compound  symmetry  system  functional  result  expt.
LaNi2Ir3  Amm2  -  r2SCAN  D_calc 14.20 g/cm^3; energy above the lowest-energy combination of other phases 89 meV atom⁻¹; cohesive energy Ec 6.13 eV/atom; electronic DOS g(EF) 1.01 per eV per atom  -
Zn7Cd5Se8S4  P1  -  r2SCAN  D_calc 5.13 g/cm^3; energy above the lowest-energy combination of other phases 24 meV atom⁻¹; cohesive energy Ec 2.82 eV/atom  -
V3NiO6  R3  double counting: fixed, kelvin: 1000  r2SCAN+DMFT at 1000 K with a fixed double counting  magnetic-ion share of the DMFT DOS at the gap edge where that share is smaller (0 if gapless or if a wide band sets the gap) 0.00 %  -
GeO2  I41/amd  -  HSE06  computed smallest valence-to-conduction band separation at the same k-point 5.16 eV; computed band gap in the presence of spin-orbit coupling 4.48 eV  GeO2 (rutile, P42/mnm): band gap 4.68 eV, band gap 4.6 eV
Mo2Nb3IrTe8  Cm  -  r2SCAN+rVV10  net spin moment 0.0 μB per atom  -
BaPd  P63/mmc  -  r2SCAN  B0 41 GPa  -
two-layer pseudowollastonite (monocalcium silicate)  -  -  SCAN  net spin moment 0.0 μB per atom  -
ZrSn  P4/mmm  -  r2SCAN  D_calc 7.82 g/cm^3; cohesive energy Ec 4.91 eV/atom; electronic DOS g(EF) 0.457 per eV per atom  -